When gaseous La(OH)(OiPr)2 (name: hydroxodiisopropoxolanthanum) is calculated with binary-encounter-Bethe (BEB) theory on Hartree-Fock orbitals with an ωB97M-V threshold (remark: not checked against measurements), the electron-impact ionization rate constant (Maxwellian EEDF, T_e = 2 eV) is 7e-16 m³/s, the electron-impact ionization rate constant (Maxwellian EEDF, T_e = 3 eV) is 5.3e-15 m³/s, the electron-impact ionization rate constant (Maxwellian EEDF, T_e = 5 eV) is 3.4e-14 m³/s and the electron-impact ionization rate constant (Maxwellian EEDF, T_e = 10 eV) is 1.8e-13 m³/s. When NH4⁺-assisted cleavage by F⁻ of the Ge–Si bond in a Ge(SiH3)3-SiH3 cluster representing SiGe in water (3 further explicit waters, etchant at 1 mol/L, its parts already together, an alternative to the lowest path found, direct path with no adduct) is calculated with LC-ωPBE-D3(BJ)/SMD//B3LYP-D4 (remark: this method missed its lab check; ωB97M-V's barriers for Ge and SiGe are far above those from measured etch rates), the largest free energy barrier at 25 °C measured from the reactants or any preceding minimum is 211.9 kJ mol⁻¹. When a Zn atom (bonded to 4 O at 1.87 to 2.16 Å) in amorphous Ga-Zn oxide (Ga:Zn = 1:2) (defect-free, quenched sample 4) is calculated with r²SCAN (remark: such values missed their lab check; a learned potential made the glass), the ⁶⁷Zn quadrupole coupling constant (C_Q) is 28.6 MHz and the asymmetry parameter η of the electric field gradient tensor is 0.78. When platinum dialuminide (Fm-3m) (fluorite-type structure, under a constant hydrostatic pressure of 4 GPa, in shear on (001) along [110], other stresses relaxed, stress and strain counted from the hydrostatic state) is calculated with r²SCAN (remark: past the first instability in r2SCAN), the frequency of the softest non-translational phonon mode in a small supercell under 10.5% shear strain (negative values denote imaginary modes) is -0.79 THz, the frequency of the softest non-translational phonon mode in a small supercell under 14% shear strain (negative values denote imaginary modes) is -1.54 THz, the frequency of the softest non-translational phonon mode in a small supercell under 21% shear strain (negative values denote imaginary modes) is -2.34 THz and the frequency of the softest non-translational phonon mode in a small supercell under 35% shear strain (negative values denote imaginary modes) is -3.00 THz.